Simulation summary

Task: estimate the WC result for ordered GeS$_{0.5}$Se$_{0.5}$ (space group Cc).
Answer: electron effective mass 0.23 m_e

Task: estimate the PBE result for ordered Ta$_{0.5}$Nb$_{0.5}$W (space group P2/m) (+2% (001) biaxial strain).
Answer: density of states within about 0.2 eV of the Fermi level 0.695 states/eV per atom

Q: What does CHGNet 0.3.0 (machine-learned potential) give for Al$_{3}$PN$_{2}$ (space group Cmc2$_{1}$) (uniaxial [001] strain of -4.5%)?
A: The volume is 13.0 Å³/atom.

Task: estimate the PBE result for Co3NiB2 (space group Fmm2) (+1.5% uniaxial strain along [010]).
Answer: lattice constant a 4.173 Å, lattice constant b 7.165 Å, lattice constant c 6.997 Å, density 8.162 g/cm³, mean distance to the nearest neighbour 2.121 Å and shortest distance from Co to its first shell of neighbours 2.125 Å

Task: estimate the Stillinger-Weber (force field) result for ordered Hg$_{0.5}$Zn$_{0.5}$Se$_{0.5}$Te$_{0.5}$ (space group R3m) (-1.2% (0001) biaxial strain).
Answer: energy relative to the unstrained cell 2.205 meV/atom and mean in-plane stress, positive in tension -1.057 GPa

Task: estimate the PET-OMAD-S (machine-learned potential) result for Ti$_{3}$Ni$_{4}$ (space group R-3) (under +3.38% shear between [11-20] and [1-100]).
Answer: energy relative to the unstrained cell 1.779 meV/atom and shear stress 1.331 GPa

Task: estimate the PBE result for ordered Hf$_{0.6}$Zr$_{0.4}$N (space group Immm) (+2% biaxial (100) strain at constant perpendicular cell length).
Answer: density of states within about 0.2 eV of the Fermi level 0.323 states/eV per atom, energy relative to the unstrained cell 16.92 meV/atom and mean in-plane stress, positive in tension 11.20 GPa

Q: What does rev-vdW-DF2 give for ZnSnO$_{2}$ (space group Pm) (same cell size and shape as CdSnO$_{2}$)?
A: The theoretical band gap is 0.79 eV.

Task: estimate the GLLB-SC result for SiGe$_{2}$N$_{4}$ (space group P2$_{1}$/m) (under +4.5% shear between [001] and [010]).
Answer: theoretical smallest direct gap 4.335 eV

Task: estimate the LDA result for TiVCo2Si2 (space group Pmn21) (+1.5% biaxial strain in the (001) plane, other dimensions held).
Answer: density of states within about 0.4 eV of the Fermi level 0.855 states/eV per atom

Task: estimate the PBEsol result for monoclinic NaOH (space group P21/m) (+2% biaxial strain in the (001) plane).
Answer: longest distance from H to its first shell of neighbours 0.978 Å and strain normal to the (001) plane -1.080 %

Task: estimate the PBE+U+D3(BJ) result for CuZnO2 (space group P3m1).
Answer: density of states within about 0.2 eV of the Fermi level 0.555 states/eV per atom and mean Fermi velocity 2.587 10⁵ m/s

Q: What does PBE give for tetragonal ZrOS (space group P4/nmm) (+2% biaxial strain in the (001) plane, other dimensions held)?
A: The mean distance to the nearest neighbour is 2.404 Å, the shortest distance from O to its first shell of neighbours is 2.224 Å and the longest distance from O to its first shell of neighbours is 2.224 Å.

Task: estimate the PBEsol+D3 result for KLaSn$_{2}$O$_{6}$ (space group P4/mmm) (P4/mmm starting geometry).
Answer: volume 13.6 Å³/atom

Q: What does PBEsol give for PtNi$_{3}$Si$_{4}$ (space group Cmc2$_{1}$)?
A: The density of states within about 0.4 eV of the Fermi level is 0.297 states/eV per atom.

Task: estimate the PBEsol result for Fe$_{2}$CoPdB$_{2}$ (space group Cm).
Answer: formation energy -0.18 eV/atom

Q: What does GW (G₀W₀@PBEsol) give for cubic BaF2 (space group Fm-3m)?
A: The theoretical smallest direct gap is 9.847 eV.
Measurements on it find a smallest direct gap of 11.0 eV (fluorite, single crystal, Γ15-Γ1 interband transition, above exciton peak, reflection spectra).

Task: estimate the PBE+D3(BJ) result for In7AlP8 (space group P-42m).
Answer: electron effective mass 0.08 m_e

Task: estimate the r²SCAN result for ordered Zr$_{0.5}$Ti$_{0.5}$Si$_{2}$ (space group F222).
Answer: density of states within about 0.2 eV of the Fermi level 0.337 states/eV per atom

Q: What does PBEsol give for Pt$_{2}$Ge (space group P6$_{3}$/mmc)?
A: The volume is 15.3 Å³/atom.

Q: What does PBE give for YVTe$_{4}$ (space group P-6m2) (at p = 1.5 GPa)?
A: The density of states within about 0.2 eV of the Fermi level is 0.548 states/eV per atom, the spin polarisation near the Fermi level is 1.05 % and the largest spin moment on one atom is 1.087 μB.

Task: estimate the LDA result for ordered YTa$_{0.5}$Nb$_{0.5}$O$_{4}$ (space group C2) (-0.75% (100) biaxial strain).
Answer: hole mass (harmonic mean over directions) 1.868 m_e

Task: estimate the rev-vdW-DF2 result for Sr$_{2}$Pb$_{2}$O$_{3}$S (space group Fmm2) (-1.6% (001) biaxial strain).
Answer: longest distance from S to its first shell of neighbours 2.884 Å and strain normal to the (001) plane 2.851 %

Q: What does r²SCAN give for body-centered cubic Mo?
A: The density of states at the Fermi level is 0.545 states/eV per atom, the mean Fermi velocity is 8.522 10⁵ m/s, the shear modulus (Hill average) is 128.2 GPa, the Young's modulus (Hill average) is 332.9 GPa, the elastic constant C11 is 497.0 GPa and the elastic constant C12 is 164.1 GPa.
Measurements on it find a shear modulus of 119.64 GPa (polycrystal, 298 K), a Young's modulus of 324 GPa (bcc), a C11 of 463 GPa (bcc) and a C12 of 172 GPa (cubic, single crystal, 298 K, adiabatic).